First-principles data

r2SCAN predicts that tetragonal La₁₂InSn₃ (#123) has an electrons per atom (filled shells, In 5p) of 2.2, a band centre from the Fermi level (filled shells, In 5p) of -1.15 eV, an electrons per atom (filled shells, Sn 5s) of 1.3, a band centre from the Fermi level (filled shells, Sn 5s) of -7.09 eV, an electrons per atom (filled shells, Sn 5p) of 2.9 and a band centre from the Fermi level (filled shells, Sn 5p) of -1.87 eV.
r2SCAN predicts that trigonal TiW₃Fe₈ (#156) has a states at Fermi level with spin-orbit coupling of 0.87 per eV per atom and a cohesive energy with spin-orbit coupling of 5.28 eV/atom.
r2SCAN predicts that orthorhombic Hg₂O₂HBr (#65) has a formation energy of -0.56 eV per atom.
r²SCAN+rVV10 predicts that orthorhombic In₄GaBi₂ (#65) has a quadrupole coupling size (Bi) of 162 MHz and a highest NQR line (Bi) of 25.6 MHz.
r2SCAN gives orthorhombic NbVW₁₄ (#65) a mean Bader charge (Nb) of 0.79 e, a mean Bader charge (V) of 0.87 e and a mean Bader charge (W) of -0.12 e.
r2SCAN gives tetragonal La₆PdAu (#139) an absorption of a small sphere in water (400 to 700 nm) of 17 μm²/μm³ and an absorption of a small sphere in water (700 to 1350 nm) of 3.3 μm²/μm³.
r²SCAN+rVV10 predicts that triclinic C₁₅H₁₈N₄O₂ (#2) has a mean Bader charge (C) of 0.32 e, a mean Bader charge (H) of 0.17 e, a mean Bader charge (O) of -1.27 e and a mean Bader charge (N) of -1.31 e.
r2SCAN gives monoclinic Y₂RuSi (#11) a nearest neighbours (Ru–Si) of 2.43 Å and a nearest neighbours (Y–Ru) of 2.86 Å.